Calculated properties

monoclinic HfO2, sulfur atom occupying an oxygen lattice site, 3-coordinate O site, mean O–Hf bond length 2.08 Å, spin-only moments 1 μB (charge +1) and 0 μB (charge 0) by HISS (remark: it has rearranged away from the named sites; one charge is never the lowest (negative U); such values missed their lab check) -> 0 K emission peak width (FWHM) for capture of a CBM electron by the +1 charge state 0.64 eV
adsorbate-free Rh(111), N atom (bonded to 2 C and Ta; one of 2 alike) of intact adsorbed Ta(NMe2)5, adsorbed at an areal density of 1.01/nm² by RPBE ΔSCF on r²SCAN+rVV10 geometries (remark: not checked against measurements; at best metastable, as a reacted form is lower; the hole is probably overscreened in this small cell; a charge-transfer final state, so the main line may lie higher) -> core-level N 1s binding-energy shift (relative to N bonded to 2 C and Ta in gaseous Ta(NMe2)5, 1.44, 1.45 and 2.03 Å from its heavy neighbours, after adding the adsorbate-free surface's work function) 0.13 eV
reaction Ta(N(CH3)2)(NH2)* + H* → Ta(NH2)* + HN(CH3)2* on N-terminated ε-TaN(10-11) by harmonic transition-state theory on RPBE//rev-vdW-DF2 -> log₁₀(k_1/s⁻¹), forward step, per site with θ = 1 for each adsorbed reactant, T = 200 °C -10.8, log₁₀(k_1/s⁻¹), forward step, per site with θ = 1 for each adsorbed reactant, T = 300 °C -6.6, log₁₀(k_1/s⁻¹), forward step, per site with θ = 1 for each adsorbed reactant, T = 400 °C -3.6, 300 °C reverse rate constant per site at unit coverages, log10(k/s⁻¹) 1.8
F + Na system (two neutral atoms in free space), lowest-energy electronic solution found, vs. two non-interacting atoms by scalar-relativistic LDA (remark: not checked against measurements) -> interatomic potential energy U(r) at r = 1.4 Å -1.670 eV, interatomic potential energy U(r) at r = 1.5 Å -3.565 eV
Ru(0001) surface with a 1/4 ML p(2×2) oxygen adlayer in hcp hollow sites, Cl atom (bonded to 3 Ru of the surface) of reacted MoCl5 (split into Cl4Mo (on Ru) and Cl (on Ru)), adsorbed at an areal density of 0.99/nm² by RPBE ΔSCF on r²SCAN+rVV10 geometries (remark: its lab check passed, but had no case like this; other products may be lower) -> E_B(Cl 2p3/2) (E_F = 0, calibrated to one experimental line) 198.45 eV
bare GaN(10-10) surface, C atom (bonded to 2 H, O and C) of intact adsorbed EtOH, adsorbed at an areal density of 1.01/nm² by r²SCAN ΔSCF on r²SCAN+rVV10 geometries (remark: not checked against measurements; at best metastable, as a reacted form is lower) -> core-level C 1s binding-energy shift (relative to C bonded to 2 H, O and C in gaseous EtOH) -0.74 eV, initial-state part of the C 1s shift (relative to C bonded to 2 H, O and C in gaseous EtOH) 0.93 eV, final-state (screening) part of the C 1s shift (relative to C bonded to 2 H, O and C in gaseous EtOH) -1.67 eV
quartz (SiO2) (P3221, #154), pair made of a carbon atom occupying a silicon lattice site and a germanium atom occupying a silicon lattice site, charge +1, spin 1/2, about C1 symmetry, nucleus: Ge with 4 O at 1.71 to 1.82 Å, part of the defect, 4.14 Å from the atom with the most spin by r²SCAN on HSE06 geometries (remark: the isotropic part lacks core polarization) -> ⁷³Ge isotropic HF parameter a 0.14 MHz, anisotropic ⁷³Ge hyperfine coupling constant b (A∥ = a + 2b) -0.03 MHz
gaseous NbFCl2, name: dichlorofluoroniobium by PBE0-D3(BJ)//ωB97X-D3(BJ) (remark: not checked against measurements) -> vertical IP 8.45 eV, adiabatic ionization energy (AIE) 8.20 eV, vertical first electron affinity 1.36 eV, EA (adiabatic) 1.72 eV, vertical electron detachment energy of the anion 2.18 eV
the product complex of the gas-phase silylation Ni(CH2CHCH2)2 + Si2H6 → Ni(CH2CHCH2)(SiH3) + SiH3CH2CHCH2, singlet by ωB97X-D3(BJ) -> Si–C distance (bond formed in the reaction) 1.87 Å, Mayer bond order for the silicon–carbon bond established in the course of the reaction 1.05
Ge(111)-H surface, reaction SiHCl3(g) + H* → SiHCl2* + HCl(g) (exchange with a surface group; the two bonds swap partners) at a surface Ge atom, 1.25 nm² supercell by rev-vdW-DF2//r²SCAN+rVV10 (remark: not checked against measurements) -> activation energy from the adsorbed state 1.86 eV, transition state energy with respect to the isolated reactants 1.62 eV, energy barrier of the reverse surface reaction, from adsorbed products 1.41 eV, overall energy barrier including desorption (largest rise from any state to a later one) 1.86 eV
IrF6 adsorbed on Si-terminated IrSi(011) (axes b < a < c) by r²SCAN+rVV10//rev-vdW-DF2 (remark: the same calculation in rev-vdW-DF2 missed its lab check on binding energies) -> harmonic Gibbs free energy of adsorption at 10 Pa and 200 °C -3.66 eV, harmonic Gibbs free energy of adsorption at 10 Pa and 300 °C -3.42 eV, harmonic Gibbs free energy of adsorption at 10 Pa and 400 °C -3.18 eV
hydroxylated α-Al2O3(0001) (15.3 bridging OH/nm²), C atom (in C10H14IrO4; bonded to O and 2 C; C-O 1.28 Å, C-C 1.40 to 1.50 Å; one of 2 alike) of the adsorbed product of the step O-H* + Ir(acac)3 → O-Ir(acac)2* + Hacac, adsorbed at an areal density of 0.73/nm² by r²SCAN+rVV10 (remark: the product may have lower forms) -> Δz above the uppermost heavy atom of the adsorbate-free surface 3.0 Å
amorphous InGaZnO4, Ga atom (bonded to 4 O; 3.87 Å from the defect) at interstitial H (charge +1; as a hydroxyl; nearest metals Zn at 2.3 Å, Zn at 2.4 Å, Zn at 2.5 Å, In at 2.5 Å and In at 2.7 Å) by r2SCAN (remark: such values missed their lab check; a learned potential made the glass) -> ⁷¹Ga C_Q 20.0 MHz, EFG asymmetry parameter η 0.35
O-terminated TiN(111) with 1 ML O on the sites of the next N layer and H on 1/3 of the O atoms, reaction O-H* + MoO2Br2 → O-MoOBr2(OH)*, surface cell area 0.93 nm² by r²SCAN+rVV10 -> Bader atomic charge of the H atom taking part in the reaction, at the transition state 0.66 e, Bader atomic charge of the Mo atom taking part in the reaction, at the transition state 2.22 e
β-Si3N4, carbon atom occupying a silicon lattice site, direction-averaged, at a neutral defect density of 1e20 cm^-3 by r²SCAN + T-matrix and Boltzmann transport (remark: this method missed its lab check; this method makes the pure crystal's conductivity far too high) -> κ_L (300 K, defect mass perturbation only) 184 W/mK, κ_L (300 K, defect IFC perturbation only) 164 W/mK
Cu2Al3 (P-3m1, #164), grain-boundary-free, perfectly rough surfaces (p = 0), orientationally averaged by PBEsol + a Boltzmann size-effect model (remark: not checked against measurements; its bulk resistivity comes from a calculation that missed its lab check) -> ρ_film (5 nm, 295 K) 19.5 μΩ-cm, ρ_film (10 nm, 295 K) 13.8 μΩ-cm, ρ_film (20 nm, 295 K) 10.6 μΩ-cm, ρ_film (50 nm, 295 K) 8.54 μΩ-cm
ZnBr/W(110) adsorption system by optB88-vdW//rev-vdW-DF2 (remark: the same calculation in rev-vdW-DF2 missed its lab check; some starts fell apart, so it may be short-lived) -> energy of formation from Zn(s), HBr(g) and H2(g) -2.14 eV
Ba + Re system (two neutral atoms in free space), lowest-energy electronic solution found, vs. two non-interacting atoms by scalar-relativistic MP2 (remark: not checked against measurements; lacks spin-orbit coupling, which matters here) -> interatomic potential energy U(r) at r = 1.2 Å 132.1 eV, interatomic potential energy U(r) at r = 1.3 Å 84.81 eV, interatomic potential energy U(r) at r = 1.4 Å 54.16 eV, interatomic potential energy U(r) at r = 1.5 Å 33.88 eV, interatomic potential energy U(r) at r = 1.6 Å 20.60 eV, interatomic potential energy U(r) at r = 2 Å 1.635 eV
otherwise adsorbate-free Si(001)-(2×1), reaction Ge2H5* → GeH2* + GeH3* (decomposition of an adsorbed fragment; the group's GeH3 moves to a surface Si atom that is bonded to its site, and its Ge atom bonds to a surface Si atom that is bonded to its site) at neighbouring atoms of two dimers in one row (Si-Ge2H5 and Si-H), 2.36 nm² supercell by HSE06-D3(BJ)//r²SCAN+rVV10 (remark: r2SCAN+rVV10 missed its lab check on barriers; a state with two lone dangling bonds may have a lower, spin-polarized form) -> activation energy E_a 0.47 eV, reverse barrier height E_b,rev 0.69 eV
an isolated pair of neutral Al and Te atoms, lowest electronic state found, classical scattering by the repulsive part of the potential, by centre-of-mass energy by scalar-relativistic LDA (remark: not checked against measurements) -> transport cross-section σ_tr at E = 100 eV 3.95 Å², transport cross-section σ_tr at E = 300 eV 2.35 Å², transport cross-section σ_tr at E = 1000 eV 1.21 Å², transport cross-section σ_tr at E = 3000 eV 0.569 Å²
zinc-blende AlP (F-43m), F on P's site, neutral, F relaxed off the site, like an interstitial beside a vacancy by HSE06 -> distance r(F–Al) to the 2 nearest Al atoms adjacent to F or to its site before relaxation 1.87 Å, longitudinal force constant between F and each of the 2 nearest Al atoms neighboring it or its starting site 3.8 eV/Å², F–Al distance (3rd to 4th nearest Al among the neighbors of F and of its initial site) 3.10 Å, F–Al stretching force constant for the 3rd to 4th nearest Al among the neighbors of F and of its initial site 0.3 eV/Å²
bare Cu(111), H2O adsorbed on a full inhibitor layer of pyridine (bound by pyridine → C5H4N* + ½ H2; 4.7 per nm²), 1.48 nm² cell by transition-state theory on rev-vdW-DF2//r²SCAN+rVV10 (remark: r2SCAN+rVV10 missed its lab check on layers' densities and losses) -> lg(k_des/s⁻¹), molecular desorption, T = 150 °C 12.9
gas-phase reaction Si(CH3)3(N(CH3)2) + SiF(OSiH3)3 → SiF(CH3)3 + Si(OSiH3)3(N(CH3)2), second reactant: a molecular model of a fluoride; surface modeled: silica by transition-state theory with Eckart tunneling on ωB97M-V//ωB97X-D3(BJ) (remark: not checked against measurements) -> log₁₀ of the rate coefficient in cm³ molecule⁻¹ s⁻¹ at 100 °C in the high-pressure limit -28.4, log₁₀ of the rate coefficient in cm³ molecule⁻¹ s⁻¹ at 200 °C in the high-pressure limit -26.2, log₁₀ of the rate coefficient in cm³ molecule⁻¹ s⁻¹ at 300 °C in the high-pressure limit -24.7, log₁₀ of the rate coefficient in cm³ molecule⁻¹ s⁻¹ at 400 °C in the high-pressure limit -23.6
e + RuH(PF3)2 → PF3 + RuH(PF3)+ + 2e (dissociative ionization, gas phase) by r²SCAN-D4//ωB97X-D3(BJ) (remark: not checked against measurements) -> minimum energy thermochemically required for the reaction at 0 K 9.70 eV